DFT results

According to B2GP-PLYP-D3(BJ)//ωB97X-D3(BJ), the process e⁻ + YI2(OH) → YI2 + OH⁻ (dissociative attachment, gas phase) (remark: not checked against measurements) has a thermochemical threshold Eth(0 K) of 3.75 eV.
According to B2GP-PLYP-D3(BJ)//ωB97X-D3(BJ), the dissociative attachment of a free electron to CBr2I2 (gas phase, products CBrI2⁻ and Br) (remark: not checked against measurements) has a thermochemical threshold Eth(0 K) of -0.12 eV.